DFT results

With r2SCAN+rVV10, we obtain for EuAgBi (P6₃/mmc) a Eu 5d PDOS at E_F (states/eV/Eu atom) of 0.13, a Eu 4f PDOS at E_F (states/eV/Eu atom) of 0.24, an Ag 4d PDOS at E_F (states/eV/Ag atom) of 0.011, a Bi 6s PDOS at E_F (states/eV/Bi atom) of 0.004 and a Bi 6p PDOS at E_F (states/eV/Bi atom) of 0.067.